At the rev-vdW-DF2 level, Al$_{12}$AsP$_{10}$Sb (space group Amm2, #38) (remark: doubtful: it includes the strain energy of another functional's geometry) shows an energy of mixing from Al6P5As and Al6P5Sb in the Pmm2 structure of 1.565 meV/atom.